Calculated properties

Compound; Symmetry; Case; Theory; Remark; Result
otherwise bare Ge(001)-(2×1); -; "reaction SiCl3* → SiCl2* + Cl* (decomposition of an adsorbed fragment; the group's Cl moves to a surface Ge atom that is bonded to its site, and its Si atom bonds to a surface Ge atom that is bonded to its site) at neighbouring atoms of two dimers in one row (Ge-SiCl3 and Ge-Cl), 2.56 nm² surface cell"; r2SCAN+rVV10; not checked against measurements; ΔEr (product at best site found) -0.07 eV
Nb2N (diniobium nitride); P-31m; Rh dissolved, Δμi ≤ 0 and vacancy E_f ≥ 0 as the only bounds on the rich limits, no limits from other compounds; optB86b-vdW on r2SCAN geometries; "not checked against measurements; a lower, disordered structure isn't counted; this route is in doubt"; "activation energy for interstitial diffusion at equilibrium under Nb-rich conditions, referenced to the most stable site 3.66 eV; activation energy for interstitial diffusion at equilibrium under N-rich conditions, referenced to the most stable site 5.24 eV"
a-CaMgSi2O6; -; reaction Si-O + NH3 → Si-NH2 + H-O of one molecule with one Si-O bond, mean value for 3 representative bonds; PBE0-D3(BJ) on r2SCAN+rVV10 geometries; "barely checked against measurements; a learned potential made the glass; probably about 0.2 eV too low, to judge by coupled cluster on molecules; the search is unsure in glasses with a metal; at some sites it includes a lasting rearrangement of the glass"; saddle-point energy (isolated molecule + pristine glass taken as zero) 2.03 eV
bixbyite yttria; -; Ca–N defect pair (Ca_Y–N_O), charge +2, spin 1, on the Y site with 6 O at a mean 2.28 Å, about C1 symmetry, nucleus: Ca with 5 O at 2.22 to 2.39 Å and 1 N at 2.45 Å, part of the defect, 2.45 Å from the atom with the most spin; HSE06 hybrid DFT; the isotropic part lacks core polarization; "⁴³Ca hyperfine tensor eigenvalue of smallest absolute value 0.51 MHz; Ca-43 hyperfine principal value with the intermediate modulus 2.75 MHz; ⁴³Ca principal hyperfine constant A3 (largest in magnitude) 2.98 MHz"
beta-Ga2O3; C2/m; C on O's site next to Mg on Ga's site, charge +2, spin 1/2, on the O site with 3 Ga at a mean 1.91 Å and the Ga site with 6 O at a mean 2.00 Å, about C1 symmetry, nucleus: Ga with 4 O at 1.79 to 1.95 Å, 2.59 Å from the atom with the most spin; r2SCAN on HSE06 geometries; "the isotropic part lacks core polarization; in a test radical the isotropic part was over 25% off the all-electron value"; "A_iso(⁶⁹Ga) 121 MHz; anisotropic part (A∥ − a_iso)/2 of the ⁶⁹Ga hyperfine interaction 6.57 MHz"
the aqueous cleavage of the Si-C bond of Si(OH)3-C6H5 (a cluster model of a low-k film, as made or after a plasma) by F⁻; -; 3 further explicit waters, etchant at 1 mol/L, associative path; ωB97M-V/SMD//B3LYP-D4; "this method missed its lab check; the change with temperature is unreliable"; "Gibbs free energy of activation ΔG‡ at 80 °C for the greatest climb from the reactants or any previously reached minimum 147.7 kJ/mol; log10 k (Eyring, per bond, k in s⁻¹, 80 °C, 1 M etchant) -9.0"
Cl-for-O substitution in amorphous In-Ga oxide with 1 In to every 2 Ga; -; averaged over sites; r2SCAN meta-GGA; "a learned potential made the glass; not checked against measurements; a lower hop is often missed; one hop doesn't show how mobile it is"; minimum Cl jump barrier, charge state +1 1.91 eV
a-InGaZnO4 obtained at a quenching rate of 3 K ps⁻¹; -; "O atom (bonded to 1 In, 1 Ga and 1 Zn; 3.54 Å from the defect) at interstitial H (charge -1; as H on metal; nearest metals Ga at 1.8 Å, In at 1.9 Å, Ga at 2.6 Å, In at 2.8 Å and Zn at 3.5 Å)"; r2SCAN meta-GGA; "such values missed their lab check; a learned potential made the glass; usually not the lowest form at this charge; includes a lasting rearrangement of the glass"; "C_Q(¹⁷O) 5.24 MHz; EFG asymmetry parameter η 0.62"
corundum (aluminum oxide); -; Zn–Cu defect pair (Zn_Al–Cu_i), charge +1, spin 1/2, about C1 symmetry, nucleus: O with 4 Al at 1.93 to 2.08 Å and 1 Cu at 1.96 Å, 1.96 Å from the atom with the most spin; r2SCAN on HSE06 geometries; -; "¹⁷O quadrupolar coupling constant CQ 2.35 MHz; Voronoi spin population of the atom 0.090 electrons"
TaN (tantalum mononitride); P-62m; vacancy-mediated In diffusion, on the Ta sublattice, in a pair with one Ta vacancy; RPBE on r2SCAN geometries; "the same calculation in r2SCAN missed its lab check; may not be converged with the cell's size"; activation energy of diffusion at a fixed vacancy concentration 4.45 eV
gaseous Mo(NtBu)F2; -; name: (tert-butylimido)difluoromolybdenum; binary-encounter-Bethe (BEB) theory on G0W0 levels//ωB97X-D3(BJ); not checked against measurements; "peak electron-impact TICS 20.4 Å²; energy of the electron-impact ionisation cross-section maximum 83 eV"
a-HfO2 (6.7 F/nm²); -; Ga atom (bonded to 3 C, and to O of the surface) of intact adsorbed GaMe3, adsorbed at an areal density of 0.84/nm²; r2SCAN+rVV10; "one small patch, and a learned potential made the glass; the surface is metastable, as it has a lower form"; "minimum Ga–C bond length 1.94 Å; d_max(Ga–C) 2.04 Å; distance from adsorbate Ga to the bonded surface O atom 2.12 Å; height relative to the topmost heavy atom of the surface before adsorption -1.1 Å"
surface step TiBr4* + H* → TiBr3* + HBr* on the Al-terminated Al3Ti(110) surface carrying 17.1 preadsorbed H per nm²; -; surface cell area 1.4 nm²; rev-vdW-DF2; "the barrier may be too high, as the path starts above the reactants' lowest state; the layer rearranges into a higher form than its reference, and a lower one may exist; the search may have missed a lower arrangement of the layer"; "transition-state Ti–Br bond length for the bond being broken 4.56 Å; forming Br-H bond distance at the TS 1.61 Å; ν_imag of the transition state (magnitude, slab frozen) 132 cm^-1; net Bader charge on the adsorbate in the activated complex -0.76 e; ΔZPE‡ (forward) -0.09 eV"
amorphous ternary oxide containing gallium and zinc in a mole ratio of 1 to 2; -; "Ga atom (bonded to 4 O; 3.01 Å from the defect) at interstitial H (charge +1; as a hydroxyl; nearest metals Ga at 2.5 Å, Zn at 2.5 Å, Zn at 2.8 Å, Ga at 3.0 Å and Zn at 3.3 Å)"; r2SCAN meta-GGA; "such values missed their lab check; a learned potential made the glass; includes a lasting rearrangement of the glass"; "gallium-71 quadrupolar coupling C_Q -8.3 MHz; EFG asymmetry parameter η 0.62"
HfSiO4; I41/amd; Ni on Hf's site, charge -2, spin 1, about C2v symmetry, nucleus: O with 1 Si at 1.61 Å, 1 Hf at 2.06 Å and 1 Ni at 2.13 Å, 2.13 Å from the atom with the most spin, mean of 2 alike; DD-PBE0 on HSE06 geometries; -; "isotropic ¹⁷O hyperfine constant A_iso -16.2 MHz; axial component of the ¹⁷O hyperfine tensor, (A∥ − A_iso)/2 -4.25 MHz; ¹⁷O quadrupolar coupling constant CQ -3.26 MHz; Voronoi spin population of the atom 0.037 electrons"
(101) surface of α-cristobalite SiO2 with 4.9 Q³ silanols/nm²; -; band of the symmetric C-H stretch of CH3 bonded to Si (3 modes per cell) at the reacting site before the step O-SiMe3* + AlMe3 → O-AlMe2* + SiMe4 (earlier: SiMe3(NMe2) binds at O-H and loses NMe2 as HNMe2), cell area 1.6 nm²; DFT (PBEsol); "not checked against measurements; rough, from few k-points"; per-cell infrared absorption intensity summed over x and y in the surface plane 6.9 km/mol